First-principles data

* Si2Se3S [C2, no. 5]: PET-OMat-S (machine-learned potential) formation energy -0.47 eV/atom